PbSiP2 [P3m1] by r2SCAN+rVV10 (remark: doubtful: it includes the strain energy of another functional's geometry) => formation energy 0.01 eV per atom
LiCa3VO6 [R-3c] by PBE+U => formation energy -2.97 eV per atom
CdSnO3 [C2/m] by PBE+rVV10L (remark: doubtful: it includes the strain energy of another functional's geometry) => formation energy -1.43 eV per atom
Mn2SbBi [Amm2] by PBE => formation energy 0.18 eV per atom
KLaZr2O6 [I-42m] by LDA (remark: doubtful: it includes the strain energy of another functional's geometry) => formation energy -3.55 eV per atom
CeBiSe2Cl2 [P4mm] by PBE+D3(BJ) => formation energy -1.36 eV per atom
GaAlN2 [P3m1] by LDA => formation energy -1.27 eV per atom
ordered BaHf0.5Zr0.5O3 [P4/mmm] by revTPSS (remark: doubtful: it includes the strain energy of another functional's geometry) => formation energy -3.40 eV per atom